Calculated properties

Compound & Space group & System & Functional & Remark & Result \\
\hline
diffusion of the pair of substitutional S and a vacancy on Si sites along the coincidence interface of Si-terminated NiSi2(111) with Si-terminated 3C-SiC(111) & - & 9:13 coincidence cell, rotation angle 13.9°, SiC strained by 2.9% and 2.9% & RPBE & the same calculation in r2SCAN missed its lab check; an idealized interface & migration energy along [$\bar{1}$01] 2.12 eV; migration energy along [1$\bar{2}$1] 2.12 eV; lowest-direction migration energy relative to bulk 0.76 eV; migration barrier in the easiest direction minus the bulk's, plus the segregation energy -0.15 eV \\
wurtzite beryllium oxide & - & Mo hopping between interstitial positions, path: the lowest for long-range travel within one plane, charge +2 & PBEsol & not checked against measurements & activation barrier for hopping 1.57 eV; pressure derivative of the migration barrier, dE_m/dP -0.8 Å^3 \\
Ta2AlC & P63/mmc & Zn migration by the interstitial mechanism & r²SCAN & not checked against measurements & migration energy in the (001) plane 0.54 eV; upper limit on the migration energy for diffusion in all three dimensions 8.71 eV; highest saddle-point energy along the Zn diffusion path relative to bulk Zn 1.99 eV \\
ScAl & Pm-3m & Fe migration by the vacancy mechanism, on Al's site, paired with a vacancy of Al & RPBE on r²SCAN geometries & not checked against measurements; the whole cell distorts, so it may depend on the cell's size; an upper bound; activation energies built on it missed their lab check & migration barrier in all three dimensions 2.49 eV; maximum saddle-point energy of the dopant-moving jumps, with the lowest dopant–vacancy pair as zero 1.96 eV \\